Simulation summary

Task: estimate the PBE result for Ga3AlP4 (Pmm2).
Answer: computed bandgap 1.62 eV

Task: estimate the PBE result for NbTaSi (Ima2).
Answer: electronic DOS in a window of about ±0.2 eV centered on the Fermi energy 0.623 states/eV per atom

Task: estimate the PBEsol result for Ge5SiN8 (I-4).
Answer: unit-cell edge length a 6.798 angstrom, unit-cell edge length c 6.741 angstrom, ρ 5.365 g/cm^3 and mean NN distance 1.815 angstrom

Q: What does LDA give for LiAgGa2 (Fm-3m)?
A: The electronic DOS in a window of about ±0.2 eV centered on the Fermi energy is 0.294 states/eV per atom and the average Fermi velocity is 11.68 10⁵ m/s.